Task: estimate the HSE06-D3(BJ)//r2SCAN+rVV10 with a CCSD(T) cluster correction result for the etch step (*Si)2(*SiH)SiCl + Cl2(g) → (*Si)2SiCl2 + *SiHCl (Cl2 breaking the Si-Si dimer bond) on silicon (100)-(2×1) with a single hydrogen on each dimer atom (1.18 nm² cell) (remark: not checked against measurements).
Answer: reactant adsorption energy before reaction (negative means binding) -0.29 eV and reaction energy referenced to the separated reactants -3.46 eV

Task: estimate the HSE06-D3(BJ)//r2SCAN+rVV10 result for the etch step (*O)SiF3 + HCl(g) → *OH + SiClF3(g) (HCl breaking the last Si-O back bond; once the site has reacted with 2 HF) on amorphous SiO2 surface bearing 4.1 OH per square nanometre (at a site where one Si atom starts bonded to F at 1.56, F at 1.57, F at 1.57, O at 1.60 Å, 1.45 nm² cell) (remark: not checked against measurements; one patch of a glass that a learned potential made; one site of one small amorphous model; the surface is metastable, as it has a lower form).
Answer: reactant adsorption energy before reaction (negative means binding) -0.40 eV, overall reaction energy, separated reactants to separated products 0.48 eV, best-site net reaction energy including product desorption, relative to the separated reactants 0.33 eV and ΔE from separated reactants to adsorbed products, prior to desorption 0.08 eV